Simulation summary

KSrPO4 (space group Pnma), (210) surface by r2SCAN => ionisation energy 6.04 eV
Li10Mg3Zn7N10 (space group P-4m2), (100) surface by r2SCAN => ionisation energy 3.64 eV
Sc5Se6S2 (space group P2_1), (001) face by r²SCAN+rVV10 => ionisation energy 5.69 eV
ordered ZnSe0.5S0.5 (space group R3m), (11-20) face by r2SCAN => ionisation energy 6.07 eV
NaCuO2 (sodium cuprate(III)) (space group C2/m), (100) face by r²SCAN+U+rVV10 => ionisation energy 5.83 eV
chalcopyrite CuInS2 (space group I-42d), (110) surface by r2SCAN => ionisation energy 5.19 eV [expt.: CuInS2 (I-42d): ionisation energy = 5.05 eV]
TiSi39C40 (space group Cm), (010) surface by r2SCAN => ionisation energy 5.68 eV
Be2HfN2 (space group P63/mmc), (0001) surface by r2SCAN => ionisation energy 2.94 eV
Zn2SrF6 (space group P-31m), (10-11) face by r2SCAN => ionisation energy 7.86 eV
AlFe3N4 (space group P-4m2), (114) face by r2SCAN => ionisation energy 4.45 eV
In2CdGeN4 (space group I-42m), (102) face by r²SCAN+rVV10 => ionisation energy 5.41 eV
Cs5Rb10Cu15SbO40As9 (space group Cm), (010) face by r2SCAN => ionisation energy 4.75 eV
MoCa3O6 (space group R-3), (21-34) face by r2SCAN => ionisation energy 4.58 eV
W2HfO6 (space group Pbcn), (110) face by r2SCAN => ionisation energy 5.24 eV
cation-ordered orthorhombic zinc titanium nitride, (110) face by r²SCAN+rVV10 => ionisation energy 4.93 eV
YZr2O5Cl (space group P21/c), (100) surface by PBEsol => ionisation energy 6.53 eV
AlSrLiN2 (space group P2_1/c), (102) face by r2SCAN => ionisation energy 2.71 eV
AlTmO3 perovskite, (121) face by r2SCAN (remark: 4f levels left out) => ionisation energy 6.70 eV
NbSbO5 (space group Cc), (010) surface by r2SCAN => ionisation energy 8.35 eV
Lu2Ge2O7 (lutetium pyrogermanate) (space group Pnma), (100) face by r2SCAN => ionisation energy 7.11 eV
AuSr2O2Cl (space group R-3m), (0001) face by r2SCAN => ionisation energy 6.16 eV
ZnBa2N2 (space group I4/mmm), (110) face by r2SCAN => ionisation energy 2.67 eV
Zn2SiO4 (zinc silicate) (space group I-42d), (110) face by r²SCAN+rVV10 => ionisation energy 7.72 eV
Al2LaN3 (space group Cmc2_1), (110) face by r2SCAN => ionisation energy 3.35 eV
V3In2CdAgO12 (space group C2/c), (110) face by r2SCAN => ionisation energy 6.55 eV
Cu3(BO3)2 (space group I-4), (110) surface by r²SCAN+U+rVV10 => ionisation energy 6.24 eV
Sn4BiCa12NaTe18 (space group P4/mmm), (110) face by r2SCAN => ionisation energy 4.23 eV
Zn3Hg3Se4S2 (space group Fdd2), (010) face by r²SCAN+rVV10 => ionisation energy 5.82 eV
Fe4Sb2O9 (space group P321), (0001) face by r²SCAN+U => ionisation energy 5.55 eV
Li3SbO6H6Cl2 (space group P321), (10-10) face by r²SCAN+rVV10 => ionisation energy 7.75 eV
Tl2SiO5 (space group C2/c), (10-1) surface by r2SCAN => ionisation energy 7.25 eV
ZnHfTiO5 (space group Pmma), (011) surface by r2SCAN => ionisation energy 7.13 eV